First-principles data

We ran HSE06 ΔSCF on an O atom (bonded to 1 H at 0.98 Å, 1 Ga at 2.11 Å, 1 In at 2.24 Å and 1 Hf at 2.33 Å; bonded to the added H; 1.9 Å into the amorphous In3GaZn2O8 from the interface) at N on O's site with added H (charge +5; spin moment 1 μB; 1.8 Å into the amorphous In3GaZn2O8 from the interface) in a stack of all-amorphous HfO2-on-In3GaZn2O8 stack (remark: atoms' shifts narrowly missed their lab check; one small model of the interface; the mean of any spin-split line; includes a wider rearrangement of the stack; atoms move off their sites) and found that its O 1s core-level shift relative to the same atom in the defect-free structure is 2.52 eV.
When gaseous Ga(NEt2)3 (name: tris(diethylamido)gallium) is calculated with binary-encounter-Bethe (BEB) theory on G0W0 levels//ωB97X-D3(BJ) (remark: not checked against measurements), the rate coefficient for ionization by electron impact (Maxwell–Boltzmann distribution, k_BT_e = 2 eV) is 1.6e-15 m³/s, the rate coefficient for ionization by electron impact (Maxwell–Boltzmann distribution, k_BT_e = 3 eV) is 1.1e-14 m³/s, the rate coefficient for ionization by electron impact (Maxwell–Boltzmann distribution, k_BT_e = 5 eV) is 6.5e-14 m³/s and the rate coefficient for ionization by electron impact (Maxwell–Boltzmann distribution, k_BT_e = 10 eV) is 3.3e-13 m³/s.
We ran DD-PBE0 on r2SCAN geometries on interstitial Rh in a-SiCN:H with 21 at.% H (charge state +3, EF at midgap, averaged over the lowest-energy site of each cell) (remark: not checked against measurements; the glass is a bond-switching model; the guest binds to a flaw of the glass in some cells) and found that its formation energy with μ_Rh set to the energy of an isolated Rh atom is -1.79 eV.
When a free-standing (111) film of 5 cation layers cut from cubic (fluorite, Fm-3m) CeO2 (at +2% biaxial strain, bare) is calculated with r2SCAN+rVV10 (remark: not checked against measurements), the in-plane stress along the 7.83 Å cell edge in the bulk crystal at the same strain (tensile positive) is 4.42 GPa, the normal stress in the film plane at 90° to the 7.83 Å cell edge for bulk material under identical strain (compression negative) is 4.42 GPa, the absolute off-diagonal in-plane stress σxy of the equally strained bulk crystal (x ∥ 7.83 Å lattice vector) is 0.01 GPa, the surface stress f along the 7.83 Å cell axis (f > 0 for tension) is 3.72 N/m, the τ⊥ (surface stress normal to the 7.83 Å cell edge, tension positive) is 3.73 N/m and the absolute shear surface stress along the 7.83 Å lattice vector is 0.00 N/m.
When the ligand transfer F* + SiHCl(CH3)2 → H* + SiFCl(CH3)2, which hands H to a top Hf atom (originally bonded to 5 F and 3 O) on fluorine-terminated m-HfO2(-111) with a F surface density of 18.3 nm⁻² (cell area 1.31 nm²) is calculated with ωB97M-V//r2SCAN+rVV10 (remark: not checked against measurements; the product has a lower form; the starting site has a lower form; the surface is metastable, as it has a lower form), the E_rxn, isolated reactants to isolated products is 0.71 eV and the product desorption energy is 0.52 eV.
When Li migration by the vacancy mechanism in W [Pm-3n] (on W's site, paired with a vacancy of W) is calculated with PBEsol on r2SCAN geometries (remark: not checked against measurements), the migration energy along [010] is 2.48 eV, the upper limit on the migration energy for diffusion in all three dimensions is 2.50 eV, the highest saddle-point energy for solute jumps, relative to the most stable solute–vacancy pair is 2.06 eV and the binding energy of the solute–vacancy pair (positive values mean binding) is 0.19 eV.
When silicon carbide [F-43m, cubic] ([100] tensile test at a constant confining pressure of 8 GPa, other stresses relaxed, stress and strain measured from the hydrostatically compressed state) is calculated with HSE06 on r2SCAN geometries (remark: on a coarse k-mesh that may miss the band edges), the bandgap at the r2SCAN peak stress is 0.00 eV.
We ran DFT-HSE06 on an In dangling bond (backed by two P and one O) with Mg in place of the In near the interface of Al2O3 on In-terminated InP(001) (0.4 Å deep in InP, from interface 1 at its cation-terminated top (001) face bordering Al2O3) (remark: one site in one model) and found that its spin-only total magnetic moment of the supercell, charge state 0 is 0.00 Bohr magnetons, its shortest bond distance from the Mg atom, to a neighbouring O, charge state 0 is 1.900 angstrom and its IAO charge of the Mg atom, charge state 0 is 1.51 e.
When an O atom (bonded to 3 Ga; 2.56 Å from the defect) at an O vacancy holding one H (charge -1; as H on metal; the missing O was bonded to 1 In and 2 Ga; nearest metals Ga at 1.7 Å, In at 1.8 Å, Ga at 2.1 Å, Ga at 3.0 Å and Ga at 3.5 Å) in amorphous indium gallium zinc oxide with an atomic ratio of In:Ga:Zn = 2:3:1 is calculated with DFT-r2SCAN (remark: not checked against measurements; a learned potential made the glass; the structure isn't a minimum in HSE06; metals trap two of the electrons, and in HSE06 such forms are almost never as stable as charge +1; includes a lasting rearrangement of the glass; without the cell's charged background, about 0.2 eV higher per unit of positive charge; with the core hole its sign may differ), the initial-state ΔBE(O 1s) vs. the O mean in the defect-free film is 0.71 eV and the defect-induced initial-state shift in the O 1s binding energy of the same atom is 0.26 eV.
We ran DFT-r2SCAN on S at the asymmetric 61.9° grain boundary (1 -5 5)/(-7 -1 1) (Σ17) in fluorite CoSi2 (lowest arrangement found, 3.96 solute atoms per nm²) (remark: not checked against measurements; the solute changed the boundary's structure; counted from an added atom in the bulk, though it's lower there on a host's site) and found that its segregation energy from an interstitial site in bulk CoSi2 (negative if bound) (mean per solute atom) is -1.36 eV.
We ran r2SCAN on HSE06 geometries on the gallium-vacancy pair (Ga_Hf–Vac_O) in ordered Hf0.5Zr0.5O2 [Pc, monoclinic] (polar orthorhombic phase, Hf and Zr in alternate (001) planes, charge +2, spin 1/2, on the O site with 2 Hf and 1 Zr at a mean 2.11 Å, about C1 symmetry, nucleus: Ga with 5 O at 1.88 to 2.12 Å, part of the defect, 2.01 Å from the atom with the most spin) and found that its atomic spin population (Voronoi partitioning) is -0.010 electrons.
We ran DFT-HSE06 on near-interface V_Ga, fully strained (pseudomorphic) Al0.5Ga0.5N on GaN(0001) (4.2 Å into the GaN from interface 2 (N-face (000-1) GaN against Al0.5Ga0.5N), site bonded to 4 N) (remark: one site in one model; a metastable level; the defect moves or rebonds away from this site; a broken-symmetry spin state; this method missed its lab check) and found that its energy of the +2/+1 transition level relative to the valence-band edge of GaN is 0.93 eV, its conduction band minimum of GaN minus the (+2/+1) charge transition level is 2.28 eV, its energy of the +2/+1 transition level relative to the valence-band edge of Al0.5Ga0.5N is 1.20 eV and its conduction band minimum of Al0.5Ga0.5N minus the (+2/+1) charge transition level is 2.95 eV.
We ran r2SCAN+rVV10 on the ligand transfer F* + BCl3 → Cl* + BFCl2, which hands Cl to a top Hf atom (originally bonded to 6 F; already with 1 Cl in place of as many F) on (100) facet of HfF4 (cell area 1.52 nm²) and found that its change in zero-point energy on adsorption, before reaction is 0.03 eV and its ZPVE correction to ΔE_rxn (separated products relative to separated reactants) is 0.02 eV.
We ran G0W0@ωB97X-D3(BJ)//ωB97X-D3(BJ) on gaseous SiMe(NMe2)3 (name: tris(dimethylamino)(methyl)silane) and found that its binding energy of occupied level 1, counted from the highest, with levels of like energy grouped is 8.2 eV, its binding energy of occupied level 2, counted from the highest, with levels of like energy grouped is 8.5 eV, its binding energy of occupied level 3, counted from the highest, with levels of like energy grouped is 11.3 eV, its binding energy of occupied level 4, counted from the highest, with levels of like energy grouped is 12.1 eV, its binding energy of occupied level 5, counted from the highest, with levels of like energy grouped is 12.9 eV and its binding energy of occupied level 6, counted from the highest, with levels of like energy grouped is 13.7 eV.
We ran DFT-HSE06 on the calcium-silicon pair (Ca_Y–Si_Y) in cubic yttrium oxide [Ia-3, cubic] (ground-state configuration in each charge state) (remark: not checked against measurements) and found that its hydrostatic strain-induced shift in formation energy for charge state q = 0 at ΔV/V = -1.5% is -143 meV, its hydrostatic strain-induced shift in formation energy for charge state q = 0 at ΔV/V = +1.5% is 125 meV, its ΔEf at -2% biaxial strain in the (001) plane, lowest-energy defect orientation, q = 0 is -307 meV, its ΔEf at +2% biaxial strain in the (001) plane, lowest-energy defect orientation, q = 0 is 23 meV, its formation enthalpy change of the defect in charge state 0 with uniaxial loading along [110] to -1% strain, preferred orientation is -59 meV and its formation enthalpy change of the defect in charge state 0 with uniaxial loading along [110] to +1% strain, preferred orientation is -5 meV.
We ran PBEsol on r2SCAN+rVV10 geometries on a shorted capacitor of polar (Pca21) Hf0.5Zr0.5O2 (111) between Rh(111) electrodes (6 cation planes thick, ordered alloy, fcc Rh strained to fit the film, abrupt single-domain model, polarization counted from cubic fluorite, with 1/2 O removed and 1/2 N added for each outermost cation at its top interface, at the top electrode) (remark: the same calculation in r2SCAN+rVV10 missed its lab check; includes any change in the interface's bonding) and found that its change in electron Schottky barrier height on polarization reversal (P away from minus toward the electrode) is 0.12 eV.
We ran r2SCAN+rVV10 on a lithium atom occupying an antimony lattice site in stibnite (antimony trisulfide) (at the 4c position, 6 × S at ⟨d⟩ = 2.84 Å) and found that its Bader charge on Li for defect charge state q = 0 is 0.91 e and its Bader charge on Li for defect charge state q = -2 is 0.90 e.
We ran ωB97M-V/C-PCM//B3LYP-D4 on In–As bond scission in InCl2(H2O)-AsH2, a molecular model of InAs, via acidic hydrolysis with H3O⁺ in water (hydrolysis reaction, 3 additional explicit waters, etchant concentration 1 mol/L) (remark: this method missed its lab check; includes the metal's uptake of water; the metal may hold too few waters) and found that its Gibbs energy of the first transition state relative to the separated reactants, 2 H transfers, 25 °C is 78.1 kJ/mol.
We ran RPBE at r2SCAN's lattice on a sulfur atom occupying an oxygen lattice site in α-quartz silica [P3_221, trigonal] (defect charge 0, C1 point symmetry) and found that its mean separation of the defect's sulfur atom from 2 neighbouring silicon atoms is 2.081 angstrom.
We ran DFT-r2SCAN on an O atom (bonded to 2 In and 1 Ga; 2.80 Å from the defect) at an O vacancy holding one H (charge +1; as H on metal; the missing O was bonded to 3 Ga; nearest metals Ga at 1.6 Å, Ga at 2.8 Å, Ga at 2.9 Å, In at 3.1 Å and Ga at 3.5 Å) in amorphous In-Ga oxide (In:Ga = 1:2) (remark: such values missed their lab check; a learned potential made the glass; the sign means little, as η is near 1) and found that its ¹⁷O quadrupole coupling C_Q (eQV_zz/h) is -4.02 MHz and its quadrupolar asymmetry parameter ηQ is 0.90.
We ran DFT-r2SCAN on a dangling bond of N3≡Ga• type near the SiO2 interface with both polar faces of Al0.25Ga0.75N (0.6 Å into the Al0.25Ga0.75N from interface 1, the metal face, (0001), of Al0.25Ga0.75N against SiO2, total charge 0, reaction: among the atoms of Ga-H + HF, a step that breaks Ga-H and F-H and forms Al-F and H-H) (remark: one path at one site in one model; a more direct path may be much lower; an end point may not be fully relaxed; the path dips below its start; not checked against measurements) and found that its forward activation energy is 0.09 eV.
When a C atom (bonded to 3 H and N; C-N 1.45 Å) of intact adsorbed Sn(NMe2)4 on uncovered, distorted (100) face of TaN in its cubic phase (at a coverage of 0.65/nm²) is calculated with PBEsol ΔSCF on r2SCAN+rVV10 geometries (remark: not checked against measurements; the thin slab distorts; the surface is metastable, as it has a lower form; the slab is probably too thin, so it may be 0.4 eV off; at best metastable, as a reacted form is lower; the hole is probably overscreened in this small cell; a charge-transfer final state, so the main line may lie higher), the vacuum-referenced C 1s binding-energy shift (using the adsorbate-free surface work function) relative to C bonded to 3 H and N in gaseous Sn(NMe2)4 is -0.95 eV.
We ran r2SCAN with semicore states on an O atom (bonded to 4 Zn at 1.93 to 1.99 Å) in amorphous indium-zinc oxide (1:3 In:Zn) (quenched structure 6, no defects) (remark: such values missed their lab check; a learned potential made the glass) and found that its ¹⁷O quadrupole coupling C_Q (eQV_zz/h) is -1.67 MHz.
We ran rev-vdW-DF2//r2SCAN+rVV10 on CH4 on F-passivated α-Al2O3(0001) with 5.1 terminal and 5.1 bridging F per nm² (not dissociated, surface concentration 0.73E14 cm-2) (remark: not checked against measurements) and found that its adsorption energy E_ads (negative = exothermic) is -0.08 eV.